Simulation summary

WSTe (space group R3m), sheet, 2 layers | r²SCAN+rVV10+SOC (remark: doubtful) | conduction band minimum below the vacuum level 3.18 eV
YInI6, neutral Y vacancy in a sheet, 32-atom cell | DFT (r2SCAN) | conduction band minimum below the vacuum level 5.70 eV
B4P3As (space group P3m1, #156), (11-20) surface plane, t_film = 6.5 Å | DFT (PBEsol) | conduction band minimum below the vacuum level 4.38 eV
Rb2LiCoCl6 (space group P-3m1, #164), (11-20) surface plane, t_film = 10.3 Å | r²SCAN+rVV10 | conduction band minimum below the vacuum level 5.17 eV
W2Mo3Se10 (space group Cm, #8), 2D slab, 2L | HSE06+D3(BJ) (remark: doubtful) | conduction band minimum below the vacuum level 3.71 eV
RbAuSeS2 (space group C2/c, #15), (100) surface plane, t_film = 9.1 Å | DFT (PBEsol) (remark: doubtful: the cells may differ in a second way, such as a distortion that only some of them made, so their differences needn't come from the stated change) | conduction band minimum below the vacuum level 3.40 eV
C3N2H4I (space group C2/m), sheet, 1 layer | DFT (LDA) | conduction band minimum below the vacuum level 3.25 eV
LaIrSbO6 (space group P312, #149), (11-20) surface plane, t_film = 5.3 Å | DFT (r2SCAN) | conduction band minimum below the vacuum level 5.02 eV
YScCS (space group R3m, #160), (11-20) surface plane, t_film = 8.9 Å | hybrid DFT (HSE06) | conduction band minimum below the vacuum level 2.94 eV
CaPb2O2Cl2, Sn substituting for Pb in a sheet, 1 in 10 | hybrid DFT (HSE06) (remark: doubtful) | conduction band minimum below the vacuum level 2.86 eV
MgGa2GeN4 (space group I-42m, #121), (100) surface plane, t_film = 11.4 Å | HSE12 | conduction band minimum below the vacuum level 5.54 eV
Cd2SSe (space group I-42d, #122), (110) surface plane, t_film = 6.3 Å | HISS | conduction band minimum below the vacuum level 3.72 eV
Ga3NPSb (space group Cm, #8), (010) surface plane, t_film = 5.6 Å | DFT (PBEsol) | conduction band minimum below the vacuum level 4.61 eV
BaCuSF, (100) film, about 8 Å thick, with Cl for the outermost F | N12-SX | conduction band minimum below the vacuum level 2.41 eV
MgHgTe2 (space group Pmn21, #31), (100) surface plane, t_film = 9.2 Å | DFT (PBEsol) | conduction band minimum below the vacuum level 3.95 eV
Mg3S2Se (space group Immm, #71), (010) surface plane, t_film = 5.3 Å | hybrid DFT (HSE06) | conduction band minimum below the vacuum level 2.35 eV